{"compound": "monoclinic ordered SnS0.8Se1.2", "space_group": "C2/m, monoclinic", "method": "rev-vdW-DF2", "m_h* (harmonic average over directions) [mₑ]": 0.894}
{"compound": "Nb3WMo3", "space_group": "Fmm2", "system": "-2.25% uniaxial strain along [010]", "method": "r²SCAN", "near-Fermi-level density of states (DOS, window half-width ≈ 0.2 eV) [states/eV per atom]": 0.570, "strain energy [meV atom⁻¹]": 6.148, "uniaxial stress (+ tensile, − compressive) [GPa]": -5.356}
{"compound": "tetragonal Ti4NiRh", "space_group": "P4/mmm, tetragonal", "system": "(001) plane strained biaxially by -3%", "method": "GGA-PBEsol", "strain energy [meV atom⁻¹]": 20.15, "avg. in-plane stress (+ = tension) [GPa]": -6.711}
{"compound": "tetragonal Pt2Cu3Al5", "space_group": "P4/mmm, tetragonal", "system": "+3.6% axial strain in the [110] direction", "method": "EAM (force field)", "remark": "doubtful: it relaxed to a cell whose proportions differ from the given one's by over 8%", "average volume per atom [A^3/atom]": 15.0}
{"compound": "tetragonal SnGeSi4N8", "space_group": "I-4, tetragonal", "method": "HSE", "C33 [GPa]": 309.0, "C44 [GPa]": 175.1, "Poisson's ratio (Voigt–Reuss–Hill average)": 0.278, "empirically estimated Vickers hardness [GPa]": 18.90, "longitudinal sound speed in the polycrystalline material [km/s]": 9.350, "transverse elastic wave velocity in the polycrystal [km/s]": 5.181}
{"compound": "tetragonal Mn2CoGe", "space_group": "P4/mmm, tetragonal", "method": "rVV10", "bulk modulus [GPa]": 180}
{"compound": "In2AlGaP2As2", "space_group": "Cmm2", "method": "PET-OMat-S (machine-learned potential)", "average volume per atom [A^3/atom]": 24.9}
{"compound": "rhombohedral MgCd6Te7", "space_group": "R3m, rhombohedral", "system": "with the lattice vectors of MgZn6Te7", "method": "B1WC", "calculated band-gap energy [eV]": 2.23}
{"compound": "tetragonal Lu4FeZn3", "space_group": "P4/mmm, tetragonal", "method": "PET-OMat-S (machine-learned potential)", "Hill shear modulus [GPa]": 34.73, "VRH Young's modulus [GPa]": 87.89, "C11 [GPa]": 105.5, "C12 [GPa]": 34.84, "C13 [GPa]": 45.98, "C33 [GPa]": 97.02}
{"compound": "ordered ZrSe0.75Te1.25", "system": "isolated sheet", "method": "r2SCAN+rVV10", "remark": "doubtful: the gap is so narrow that the bands may be crossed or inverted", "calculated band-gap energy [eV]": 0.05}
{"compound": "CaIn2I4", "space_group": "C2/m", "method": "HSE", "remark": "doubtful", "m_h* (harmonic average over directions) [mₑ]": 2.069}
{"compound": "orthorhombic VTe3", "space_group": "Cmcm, orthorhombic", "system": "external pressure of 1 GPa", "method": "r2SCAN+D3(BJ)", "cell length a [Å]": 3.515, "lattice constant b [Å]": 13.00, "c lattice constant [Å]": 8.415, "D_calc [g/cm^3]": 7.492, "average distance from each atom to its closest neighbor [Å]": 2.723}
{"compound": "orthorhombic In2B2NAs3", "space_group": "Amm2, orthorhombic", "system": "external pressure of 9 GPa", "method": "r2SCAN+D4", "near-Fermi-level density of states (DOS, window half-width ≈ 0.2 eV) [states/eV per atom]": 0.360}
{"compound": "orthorhombic Hg2Pb3S3Se2", "space_group": "Imm2, orthorhombic", "method": "PET-OMat-S (machine-learned potential)", "heat of formation [eV/atom]": -0.31}
{"compound": "trigonal BaMoAsO6", "space_group": "P-31c, trigonal", "method": "OFR2", "magnetic moment [Bohr magnetons per atom]": 0.11}
{"compound": "cubic CoN (cobalt mononitride)", "space_group": "F-43m, cubic", "system": "+2% (110) biaxial strain, out-of-plane dimension fixed", "method": "r²SCAN", "near-Fermi-level density of states (DOS, window half-width ≈ 0.2 eV) [states/eV per atom]": 0.750, "mean Fermi velocity ⟨v_F⟩ [10⁵ m/s]": 4.835, "strain energy [meV atom⁻¹]": 12.81, "avg. in-plane stress (+ = tension) [GPa]": 10.74}